With HSE06 at r²SCAN's lattice, we obtain for the In$_{Si}$–Li$_{i}$ complex in diamond cubic Si (No. 227) (charge 0, C3v symmetry) a mean bond length d_Li–Si from the defect Li to its 3 nearest Si atoms (64-atom host supercell, 1×1×1 k-mesh) of 2.481 Å.